{"formula": "SnTeS4", "case": "neutral Sn vacancy (V_{Sn}) in a sheet, 36-atom supercell, referenced to the pure elements", "xc": "PBEsol", "formation energy [eV]": 4.85}
{"formula": "Hg2CdS3", "sg": "#8", "case": "neutral Hg vacancy (V_{Hg}), 30-atom supercell, referenced to the pure elements", "xc": "r2SCAN", "remark": "doubtful: it includes the strain energy of another functional's geometry", "formation energy [eV]": 2.51}
{"formula": "Pt2PdGe", "sg": "Fmmm", "case": "neutral Pt vacancy (13-fold site), 32-atom cell, from the pure elements", "xc": "LDA", "remark": "doubtful: it includes the strain energy of another functional's geometry", "formation energy [eV]": 1.25}
{"formula": "AuPtK5O2", "sg": "#123", "case": "neutral interstitial H atom (H_{i}), 36-atom supercell, referenced to the pure elements", "xc": "r2SCAN", "formation energy [eV]": -0.06}